First-principles data

a (001)-oriented NiV₂S₄ surface (C2/m) (d_slab = 10.4 Å) was studied in AM05, where its density of states within about 0.2 eV of the Fermi level equals 0.822 states/eV per atom.

a (101̄0)-oriented PtCu₂ surface (P3̄m1) (d_slab = 6.9 Å) was studied in DFT-PBEsol, where its density of states within about 0.2 eV of the Fermi level equals 0.591 states/eV per atom.

Within r2SCAN+SOC, NbRu2RhAl2 (P4mm) is found to have a density of states within about 0.2 eV of the Fermi level of 0.447 states/eV per atom.

Within DFT-r2SCAN, BaGa₂Al₄ (Cmmm) (remark: doubtful) is found to have a density of states within about 0.2 eV of the Fermi level of 0.282 states/eV per atom.